{"formula": "Bi₂CdS₄", "sg": "C2/m", "case": "geometry: r2SCAN-rVV10", "xc": "HSE06", "theoretical band gap [eV]": 1.99}
{"formula": "CsCl-type ammonium chloride", "sg": "P4̄3m", "xc": "B3LYP", "theoretical band gap [eV]": 6.43}
{"formula": "K₃NaSn₃Se₈", "sg": "P4/nbm", "case": "geometry: r2SCAN-rVV10", "xc": "HSE06", "theoretical band gap [eV]": 2.42, "experimental value": "K3NaSn3Se8 (tetragonal): band gap = 2.2 eV"}
{"formula": "K₂Sn₂S₅", "sg": "C2/c", "xc": "optB86b-vdW", "theoretical band gap [eV]": 1.42, "experimental value": "band gap = 2.36 eV (monoclinic)"}